Task: estimate the optPBE-vdW result for BaZnBiH (space group P3m1).
Answer: calculated VBM–CBM gap 0.20 eV